Simulation summary

We ran DD-r2SCANH on orthorhombic vanadium(V) oxide (Pnma) and found that its energy by which the lowest direct gap exceeds the band gap with the DD-r2SCANH functional is 0.16 eV.
We ran DD-r2SCANH with spin-orbit coupling on orthorhombic barium tetratitanate (Pmmn) and found that its energy by which the lowest direct gap exceeds the band gap with the DD-r2SCANH functional is 0.25 eV.
We ran DD-r2SCANH with spin-orbit coupling on tetragonal Ag1 Al1 Cd2 O4 (I-42m) and found that its energy by which the lowest direct gap exceeds the band gap with the DD-r2SCANH functional is 0.41 eV.
We ran DD-r2SCANH with spin-orbit coupling on Na2CuAlP2 (Ibam) and found that its energy by which the lowest direct gap exceeds the band gap with the DD-r2SCANH functional is 0.21 eV.
When tetragonal zinc thioaluminate (I-4) is calculated with DD-r2SCANH with spin-orbit coupling, the energy by which the lowest direct gap exceeds the band gap with the DD-r2SCANH functional is 0.03 eV.
When monoclinic In2 Mg3 S6 (C2) is calculated with DD-r2SCANH with spin-orbit coupling, the energy by which the lowest direct gap exceeds the band gap with the DD-r2SCANH functional is 0.39 eV.
We ran DD-r2SCANH with spin-orbit coupling on monoclinic Sc1 Se2 (C2/m) and found that its energy by which the lowest direct gap exceeds the band gap with the DD-r2SCANH functional is 0.73 eV.
We ran DD-r2SCANH with spin-orbit coupling on trigonal Ga3 In1 Se4 (P3m1) and found that its energy by which the lowest direct gap exceeds the band gap with the DD-r2SCANH functional is 0.00 eV.